Task: estimate the HISS result for a sheet of HfSn2S3Se3 (remark: doubtful).
Answer: E_vac − E_VBM 6.92 eV

Q: What does DFT-HSE06 give for the point defect Ge_Si (4-fold site) in orthorhombic Ca₂Ni₄AlSi₃ (calcium nickel aluminum silicide) [C222, #21] (1 in 9)?
A: The substitution energy E_sub is 0.11 eV.